First-principles data

| Crystal | Case | Functional | Remark | lg(k$_{fwd}$/s⁻¹) at 200 °C | lg(k$_{fwd}$/s⁻¹) at 300 °C | lg(k$_{fwd}$/s⁻¹) at 400 °C |
|---|---|---|---|---|---|---|
| reaction Al(CH3)* → Al* + CH3* on Al-terminated Al3Ta(110) precovered with 17.2 Al per nm² | supercell area of 1.4 nm² | harmonic transition-state theory on RPBE//rev-vdW-DF2 | the saddle has no imaginary mode on a rigid slab | 0.9 | 2.7 | 4.0 |